{"compound": "three-step thermal ALD of CoSi with Co(CO)3(NO), SiHCl3 and H2 pulses, in that order, on CoSi(100) with mixed Co–Si termination", "system": "doses: 10 Pa for 2 s then 100 Pa for 10 s then 100 Pa for 10 s, with 5 s purges", "method": "a mean-field microkinetic model on rev-vdW-DF2 (worse than guessing on published processes)", "remark": "this model missed its lab check; growth from the precursor alone may be false; the model has no sink for the precursor's carbon, so any that stays limits growth; saturation is unsure, as dense layers rebuild the surface; self-limited growth, off the film's composition; growth that counts as self-limited may still rise with the dose", "net Co growth per cycle (400 °C) [atoms/nm²]": 30, "net Si growth per cycle (400 °C) [atoms/nm²]": 1.1}